DFT results

rock-salt stannous selenide, Sn-site Ir (Ir_Sn), 1-in-16 replacement
functional: PBEsol+SOC
maximum absolute local orbital moment: 0.130 μ_B

orthorhombic UPt [Cmcm]
functional: PBEsol+SOC
remark: doubtful: differences from other cells or methods may come from unequal k-meshes, smearings or other settings
maximum absolute local orbital moment: 0.352 μ_B

rhombohedral BaMoF6 [R-3m], (11-20) facet, film 3.7 angstroms in thickness
functional: PBEsol+SOC
remark: doubtful: differences from other cells or methods may come from unequal k-meshes, smearings or other settings
maximum absolute local orbital moment: 0.280 μ_B

RbErO2 [R-3m]
functional: r2SCAN+SOC
remark: doubtful: the cells may be in different spin or electronic states, so their differences needn't come from the stated change
maximum absolute local orbital moment: 2.659 μ_B

scheelite-type barium molybdate(VI) [I41/a], Mo-site Mg (Mg_Mo), 1-in-4 replacement
functional: PBEsol+SOC
remark: doubtful
maximum absolute local orbital moment: 0.003 μ_B

rhombohedral NdAlH6 [R-3m], (11-20) facet, film 6.3 angstroms in thickness
functional: PBEsol+SOC
remark: doubtful: differences from other cells or methods may come from unequal k-meshes, smearings or other settings
maximum absolute local orbital moment: 1.625 μ_B

zinc-blende AlP [F-43m], W substituting for Al, 1 in 27
functional: HSE06+SOC
maximum absolute local orbital moment: 0.123 μ_B

titanium(II) bromide, Ti-site vanadium in a sheet, doped with 25% vanadium
functional: PBEsol+SOC
maximum absolute local orbital moment: 0.003 μ_B

cubic WMo2Cr [F-43m]
functional: PBEsol+SOC
maximum absolute local orbital moment: 0.004 μ_B

antifluorite Mg2Ge [Fm-3m], Re substituting for Mg, 1 in 16
functional: PBEsol+SOC
maximum absolute local orbital moment: 0.168 μ_B

CoCuC8N12 [Cmmm]
functional: PBEsol+SOC
remark: not the ground state
maximum absolute local orbital moment: 0.091 μ_B

stannite Cu2HgSiTe4 [I-42m], Ta substituting for Hg, 1 in 5
functional: PBEsol+SOC
remark: doubtful
maximum absolute local orbital moment: 0.163 μ_B